Computed values

bare amorphous HfO2, reaction Hf* + Hhfac(g) → Hf(hfac)* + H* (on O) at a top Hf atom (originally bonded to 5 O), 1.19 nm² cell by ωB97M-V//r2SCAN+rVV10 (remark: not checked against measurements; one patch of a glass that a learned potential made) => reaction energy of ligand uptake -3.49 eV
fluorinated β-Ga₂O₃ (010) surface with an F coverage of 11.6 nm⁻², reaction Ga* + F* + CH3COOH(g) → Ga(CH3COO)* + HF(g) at a top Ga atom (originally bonded to 3 F and 2 O), 1.37 nm² cell by ωB97M-V//r2SCAN+rVV10 (remark: not checked against measurements; the surface is metastable, as it has a lower form) => reaction energy of ligand uptake -1.19 eV
α-AlF₃ (11-20) surface, reaction Al* + NH3(g) → Al(NH3)* at a top Al atom (originally bonded to 5 F), 1.39 nm² cell by RPBE//r2SCAN+rVV10 (remark: not checked against measurements) => reaction energy of ligand uptake -1.56 eV
(100) HfF₄ surface, reaction Hf(OCH3)2* + F* + CH3OH(g) → Hf(OCH3)3* + HF(g) at a top Hf atom (originally bonded to 6 F), 1.52 nm² cell by ωB97M-V//r2SCAN+rVV10 (remark: not checked against measurements; a state may be metastable) => reaction energy of ligand uptake 0.37 eV